Simulation summary

Within CCSD(T) with measured sublimation enthalpies, the reaction Ru(cymene)(chd)(g) → Ru(s) + cyclo[C(C(CH2)(CH3))CHCHC(CH3)CHCH](g) + C6H6(g) + 2 H2(g) (chd: 1,3-cyclohexadiene, cymene: p-cymene) is found to have a ΔH(298 K) of reaction of 0.56 eV.
Within CCSD(T) with measured sublimation enthalpies, the reaction RhCp(CO)2(g) + 5/2 N2H4(g) → Rh(s) + 5 HCN(g) + 2 CO(g) + 5 H2(g) is found to have a ΔH(298 K) of reaction of 3.60 eV.
Within ωB97M(2) with measured sublimation enthalpies and rev-vdW-DF2's formation energy of the solid, the reaction Co(Me-amd)2(g) + 2 SiH3N(CH3)2(g) → CoSi2(s) + HMe-amd(g) + CH3NCNCH3(g) + 2 HN(CH3)2(g) + 1/2 C2H4(g) + 2 H2(g) (HMe-amd: N,N'-dimethylacetamidine, Me-amd: N,N'-dimethylacetamidinate) (remark: the same calculation in ωB97M-V missed its lab check) is found to have a ΔH(298 K) of reaction of -0.35 eV.
the reaction 3 Ir(acac)(CO)2(g) + 5 SiH3N(CH3)2(g) → Ir3Si5(s) + 3 CH3C(O)CHCCH2(g) + 2 CH3NCH2(g) + 3 HCN(g) + 9 CO(g) + 35/2 H2(g) (acac: acetylacetonate) was studied in CCSD(T) with measured sublimation enthalpies and rev-vdW-DF2's formation energy of the solid, where its ΔH(298 K) of reaction equals 13.65 eV.
the reaction 3 Rh(CH2CHCH2)3(g) + 8 SiH2I2(g) → Rh3Si4(s) + 4 SiI4(g) + 9 CH3CHCH2(g) + 7/2 H2(g) was studied in ωB97M-V with measured sublimation enthalpies and rev-vdW-DF2's formation energy of the solid (remark: this method missed its lab check), where its ΔH(298 K) of reaction equals -12.88 eV.
Within CCSD(T) with measured sublimation enthalpies, the reaction IrCl(CO)3(g) + Al(CH3)2Cl(g) + 1/2 H2(g) → Ir(s) + Al(CH3)Cl2(g) + 3 CO(g) + CH4(g) is found to have a ΔH(298 K) of reaction of -0.35 eV.
Within ωB97M-V with measured sublimation enthalpies, the reaction Mo(C6H6)(CO)3(g) + 6 O2(g) → Mo(s) + 6 CO2(g) + 3 CO(g) + 3 H2(g) (remark: this method missed its lab check) is found to have a ΔH(298 K) of reaction of -24.40 eV.
the reaction Pt(MeCp)(CH3)3(g) + 2 SiH3Cl(g) → PtSi(s) + cyclo[C(CH2)CHCHCHCH](g) + SiCl2(g) + 3/2 C2H4(g) + 5 H2(g) was studied in CCSD(T) with measured sublimation enthalpies and rev-vdW-DF2's formation energy of the solid, where its ΔH(298 K) of reaction equals 0.98 eV.
Within ωB97M(2) with measured sublimation enthalpies and rev-vdW-DF2's formation energy of the solid, the reaction [NiCl2]2(g) + 8 SiHCl3(g) → Ni2Si(s) + 7 SiCl4(g) + 4 H2(g) (remark: the same calculation in ωB97M-V missed its lab check) is found to have a ΔH(298 K) of reaction of -5.40 eV.
Within ωB97M(2) with measured sublimation enthalpies and rev-vdW-DF2's formation energy of the solid, the reaction Nb(CH3)3Cl2(g) + 3 SiH3N(CH3)2(g) → NbSi2(s) + 3 CH3NCH2(g) + SiCl2(g) + 9/2 H2(g) + 3 CH4(g) (remark: the same calculation in ωB97M-V missed its lab check) is found to have a ΔH(298 K) of reaction of 0.42 eV.
the reaction Co(acac)3(g) + Al(C2H5)3(g) → CoAl(s) + 15/2 C2H4(g) + 6 CO(g) + 3 H2(g) (acac: acetylacetonate) was studied in ωB97M-V with measured sublimation enthalpies and rev-vdW-DF2's formation energy of the solid (remark: this method missed its lab check), where its ΔH(298 K) of reaction equals 8.99 eV.
the reaction Ru(C6H6)(chd)(g) + SiH3CH3(g) → RuSi(s) + 13/6 C6H6(g) + 7/2 H2(g) (chd: 1,3-cyclohexadiene) was studied in CCSD(T) with measured sublimation enthalpies and rev-vdW-DF2's formation energy of the solid, where its ΔH(298 K) of reaction equals -1.56 eV.